crystal & space group & theory & remark & result & observed \\
\hline
ZnCo$_{2}$O$_{4}$ & P2/m, #10 & r2SCAN & - & bulk modulus 177 GPa & - \\
(001) CsSbO$_{3}$ surface & C2/m, #12 & r2SCAN & may be polar & surface energy 0.95 J/m2 & - \\
pyrite-type MgO$_{2}$ & - & HSE06 & - & formation energy -1.73 eV/atom & formation enthalpy = -148.9 kcal/mol (298 K) \\
Nb12SnGe3 & P-1 & r2SCAN & - & shear modulus 59 GPa; Young's modulus 160 GPa & - \\